Computed values

| Crystal | Space group | Case | Functional | Result |
|---|---|---|---|---|
| CePdAl | P-62m | - | DFT (r2SCAN) | mean atomic volume 21 Å3/atom |
| CaRh2Si2 | I4/mmm | (001)-oriented surface | DFT (r2SCAN) | work function Φ 2.4 eV |
| PdAg6 | R-3m | - | DFT (r2SCAN) | mass density 10.50 g/cc; ΔE vs. competing phases 35 meV atom⁻¹; atomisation energy per atom 3.05 eV/atom; total density of states (TDOS) at E_F 0.24 per eV per atom |
| ZrMoN2 | Pnma | - | r2SCAN (on a learned potential's structures, which DFT didn't relax again where its forces were small, with any size correction from that potential's own relaxations) | diffusion barrier of interstitial copper along the most favourable path 0.421 eV |
| ordered Hg0.5Cd0.5Te0.5Se0.5 | R3m | Se vacancy | the study of a defect in HSE06 (with r2SCAN+rVV10's lattice and size correction) | HSE06 energy separation between the deepest anion vacancy level and the nearer band edge 0.15 eV; donor level below the CBM (HSE06) 0.15 eV |
| LiCa2Ge3 | Pnnm | - | DFT (r2SCAN) | net magnetic moment μ 0.0 μB per atom |
| ErZn12 | I4/mmm | (111)-oriented surface | DFT (r2SCAN) | surface energy per unit area 1.2 J m-2 |
| Y10Sb3Te3 | P-62m | - | r2SCAN+rVV10 | shear elastic modulus 39 GPa; elastic modulus (E) 98 GPa |